Relaxed structures from a DFT study of a neutral P atom on Si's site in clean Si(001)-2×1, with its top layer of As

They can include metastable forms and reference structures, such as a clean host or a free molecule. Learned potentials proposed many of the starting structures, and made any amorphous part.

A slab (As16H32PSi207, net moment 1 μB), relaxed in r2SCAN+rVV10 with the first 64 atoms held:
256
Lattice="15.3748 0 0 0 15.3748 0 0 0 32.5" pbc="T T F"
H 1.133 1.922 6
H 2.711 1.922 6
H 4.977 1.922 6
H 6.554 1.922 6
H 8.82 1.922 6
H 10.398 1.922 6
H 12.664 1.922 6
H 14.242 1.922 6
H 1.133 5.766 6
H 2.711 5.766 6
H 4.977 5.766 6
H 6.554 5.766 6
H 8.82 5.766 6
H 10.398 5.766 6
H 12.664 5.766 6
H 14.242 5.766 6
H 1.133 9.609 6
H 2.711 9.609 6
H 4.977 9.609 6
H 6.554 9.609 6
H 8.82 9.609 6
H 10.398 9.609 6
H 12.664 9.609 6
H 14.242 9.609 6
H 1.133 13.453 6
H 2.711 13.453 6
H 4.977 13.453 6
H 6.554 13.453 6
H 8.82 13.453 6
H 10.398 13.453 6
H 12.664 13.453 6
H 14.242 13.453 6
Si 0 1.922 6.968
Si 3.844 1.922 6.968
Si 7.687 1.922 6.968
Si 11.531 1.922 6.968
Si 0 5.766 6.968
Si 3.844 5.766 6.968
Si 7.687 5.766 6.968
Si 11.531 5.766 6.968
Si 0 9.609 6.968
Si 3.844 9.609 6.968
Si 7.687 9.609 6.968
Si 11.531 9.609 6.968
Si 0 13.453 6.968
Si 3.844 13.453 6.968
Si 7.687 13.453 6.968
Si 11.531 13.453 6.968
Si 0 0 8.327
Si 3.844 0 8.327
Si 7.687 0 8.327
Si 11.531 0 8.327
Si 0 3.844 8.327
Si 3.844 3.844 8.327
Si 7.687 3.844 8.327
Si 11.531 3.844 8.327
Si 0 7.687 8.327
Si 3.844 7.687 8.327
Si 7.687 7.687 8.327
Si 11.531 7.687 8.327
Si 0 11.531 8.327
Si 3.844 11.531 8.327
Si 7.687 11.531 8.327
Si 11.531 11.531 8.327
Si 1.921 -0.001 9.681
Si 5.766 0 9.689
Si 9.61 0 9.68
Si 13.453 0.001 9.688
Si 1.922 3.844 9.68
Si 5.766 3.844 9.688
Si 9.609 3.844 9.68
Si 13.453 3.844 9.688
Si 1.922 7.687 9.68
Si 5.766 7.687 9.688
Si 9.609 7.687 9.68
Si 13.453 7.687 9.688
Si 1.921 11.532 9.681
Si 5.766 11.531 9.689
Si 9.61 11.531 9.68
Si 13.453 11.531 9.688
Si 1.922 1.922 11.035
Si 9.61 1.922 11.035
Si 1.922 5.765 11.035
Si 9.61 5.765 11.035
Si 1.922 9.609 11.035
Si 9.61 9.609 11.035
Si 1.92 13.453 11.037
Si 9.61 13.453 11.035
Si 13.452 13.453 11.049
Si 5.766 1.922 11.05
Si 13.453 1.922 11.05
Si 5.766 5.765 11.05
Si 13.453 5.765 11.05
Si 5.766 9.609 11.05
Si 13.454 9.609 11.05
Si 5.766 13.453 11.051
Si 0.009 1.923 12.402
Si 3.835 1.922 12.4
Si 7.698 1.922 12.401
Si 11.523 1.922 12.401
Si 0.009 5.765 12.402
Si 3.835 5.765 12.401
Si 7.698 5.765 12.401
Si 11.522 5.765 12.401
Si 0.009 9.608 12.402
Si 3.834 9.609 12.4
Si 7.698 9.609 12.401
Si 11.523 9.609 12.401
Si 0.004 13.454 12.402
Si 3.834 13.453 12.402
Si 7.698 13.453 12.401
Si 11.523 13.453 12.402
Si 0.011 0.002 13.761
Si 3.83 0.001 13.76
Si 7.704 0 13.76
Si 11.519 0.001 13.76
Si 0.014 3.844 13.762
Si 3.83 3.843 13.76
Si 7.703 3.844 13.76
Si 11.518 3.844 13.761
Si 0.014 7.686 13.762
Si 3.83 7.687 13.76
Si 7.703 7.687 13.76
Si 11.518 7.687 13.761
Si 0.01 11.53 13.76
Si 3.829 11.53 13.76
Si 7.703 11.53 13.76
Si 11.518 11.53 13.76
Si 1.92 -0.001 15.146
Si 5.767 0.001 15.088
Si 9.612 0 15.149
Si 13.451 0.005 15.095
Si 1.923 3.844 15.149
Si 5.766 3.843 15.088
Si 9.611 3.843 15.149
Si 13.452 3.844 15.093
Si 1.922 7.687 15.149
Si 5.766 7.687 15.088
Si 9.61 7.687 15.149
Si 13.453 7.686 15.093
Si 1.919 11.533 15.145
Si 5.767 11.53 15.088
Si 9.612 11.531 15.149
Si 13.451 11.525 15.094
Si 5.767 1.922 16.435
Si 13.448 1.928 16.447
Si 5.766 5.765 16.433
Si 13.453 5.765 16.441
Si 5.767 9.609 16.434
Si 13.448 9.602 16.446
Si 5.768 13.453 16.432
Si 13.458 13.453 16.433
Si 1.92 1.92 16.516
Si 9.612 1.921 16.521
Si 1.925 5.765 16.523
Si 9.611 5.765 16.521
Si 1.919 9.612 16.514
Si 9.612 9.609 16.52
Si 1.926 13.453 16.518
Si 9.613 13.453 16.52
Si 3.886 1.918 17.83
Si 7.647 1.918 17.835
Si 15.332 1.923 17.839
Si 3.892 5.766 17.839
Si 7.643 5.765 17.833
Si 11.575 5.764 17.843
Si 15.332 5.765 17.84
Si 3.884 9.616 17.826
Si 7.647 9.611 17.834
Si 15.332 9.607 17.839
Si 3.893 13.453 17.835
Si 7.644 13.453 17.831
Si 11.583 13.452 17.832
Si 15.336 13.452 17.833
Si 11.569 1.93 17.853
Si 11.569 9.599 17.852
Si 3.915 0 19.194
Si 3.905 3.837 19.191
Si 7.625 3.842 19.188
Si 15.312 3.844 19.201
Si 11.584 3.858 19.22
Si 3.901 7.698 19.186
Si 7.624 7.687 19.188
Si 11.583 7.672 19.219
Si 15.311 7.685 19.201
Si 3.914 11.532 19.192
Si 7.626 11.533 19.192
Si 11.605 11.533 19.193
Si 15.318 11.532 19.193
Si 7.627 15.371 19.194
Si 11.605 15.371 19.194
Si 15.318 15.372 19.193
Si 1.929 -0.001 20.421
Si 1.926 3.843 20.425
Si 1.925 7.688 20.423
Si 1.93 11.532 20.42
Si 9.617 11.538 20.411
Si 9.617 15.364 20.413
Si 9.587 3.852 20.452
Si 9.587 7.673 20.452
Si 5.772 0 20.682
Si 5.769 3.826 20.664
Si 13.454 3.843 20.689
Si 5.765 7.708 20.659
Si 13.453 7.686 20.689
Si 5.771 11.533 20.679
Si 13.463 11.532 20.68
Si 13.464 15.37 20.679
Si 1.935 1.92 21.726
Si 9.624 1.907 21.717
Si 1.941 5.766 21.726
Si 1.933 9.611 21.725
Si 9.622 9.62 21.714
Si 1.93 13.453 21.725
Si 9.615 13.45 21.725
Si 9.558 5.763 21.793
Si 5.768 5.771 22.011
Si 5.787 1.918 22.098
Si 13.47 1.914 22.09
Si 13.448 5.764 22.098
Si 5.78 9.614 22.093
Si 13.467 9.613 22.091
Si 5.775 13.453 22.09
Si 13.462 13.451 22.093
Si 3.684 1.918 23.249
Si 11.371 1.9 23.24
Si 3.7 5.766 23.247
Si 3.681 9.613 23.249
Si 7.89 9.641 23.245
Si 11.366 9.624 23.241
Si 11.363 13.449 23.248
Si 3.678 13.452 23.249
Si 0.192 1.92 23.253
Si 7.897 1.887 23.254
Si 0.188 5.766 23.253
P 7.806 5.765 23.262
Si 11.348 5.76 23.289
Si 0.19 9.611 23.252
Si 0.186 13.453 23.252
Si 7.87 13.45 23.252
As 0.658 -0.001 24.68
As 3.211 -0.001 24.678
As 0.665 3.844 24.678
As 3.221 3.843 24.675
As 8.401 3.766 24.684
As 10.918 3.793 24.687
As 0.664 7.688 24.679
As 3.22 7.688 24.675
As 8.382 7.749 24.669
As 10.901 7.726 24.682
As 0.656 11.531 24.68
As 3.209 11.531 24.678
As 8.344 11.538 24.681
As 10.896 11.532 24.676
As 8.35 15.36 24.683
As 10.901 15.366 24.676
